Computed values

Ta5Mo4Fe in R-3m, wavelength: 633, thickness: 10 | r2SCAN | smallest principal value of ħω_p: 4.72 eV | Ep,mid/Ep,max of the three principal plasma energies: 0.94 | power reflection coefficient at 633 nm: 58 % | quasi-static Q_LSPR (−ε1/ε2) at 633 nm: 0.14 | L* colour parameter: 79 | red–green coordinate a*: 2
Ba2NiWO6 in Fm-3m | r2SCAN | magnetic moment: 0.00 Bohr magnetons per atom
double perovskite WMgSr2O6 in I4/m, gap: HSE06, wavelength: 589, thickness: 500 | r2SCAN with independent particles and HSE06's gap, at 589 nm | sub-direct-gap refractive index n(589 nm): 2.10 | birefringence Δn at 589 nm for a photon energy below the direct gap: 0.007
Ga2SbP in P-4m2 | fully quasi-harmonic phonons in HSE06 (with r2SCAN's k-mesh correction) | average linear thermal expansion coefficient at 300 K (HSE06, full QHA): 6.3 ×10⁻⁶ K⁻¹
Cd2Mn3O8 in C2/m | r2SCAN | magnetic moment: 0.00 Bohr magnetons per atom
TiNb3O6 in R-3 | strained cells' stresses (r2SCAN+U) | longitudinal modulus M passed to AMSET: 269 GPa
Mo2RuSe4 in P-1 | r2SCAN+rVV10 | a-axis lattice thermal conductivity at 300 K (r2SCAN, phonon BTE): 10.73 W m⁻¹ K⁻¹ | b-axis lattice thermal conductivity at 300 K from the Boltzmann transport equation with r2SCAN: 10.59 W m⁻¹ K⁻¹ | lattice thermal conductivity along the c axis at 300 K (BTE, r2SCAN): 9.19 W m⁻¹ K⁻¹ | cutoff MFP giving half of the total lattice thermal conductivity at 300 K by the BTE with the r2SCAN meta-GGA: 156.3 nm | lattice contribution to the thermal conductivity at 300 K (directional average, single isotope per element, r2SCAN + BTE): 10.38 W m⁻¹ K⁻¹ | 4ph scattering rate Γ_4ph normalised by the total rate for heat-carrying modes at 300 K (BTE with r2SCAN force constants): 1.8 %
ZrCu2Cs2S4 in C222 | r2SCAN+rVV10 | atomic volume: 25.4 Å³/atom